Computed values

r²SCAN run on ZnSrP (space group C2/m, no. 12) finished: electron effective mass = 0.46 m0
r2SCAN+D4 run on rock-salt GaN (space group Fm-3m), +1.5% biaxial strain in the (110) plane finished: ΔE vs. the undeformed cell = 7.286 meV/atom, average of the two in-plane principal stresses (tension taken as positive) = 8.123 GPa